Simulation summary

At the DFT-PBE level, ordered GaSb$_{0.75}$As$_{0.25}$ [P3m1, no. 156] shows an enthalpy of formation of -0.17 eV per atom.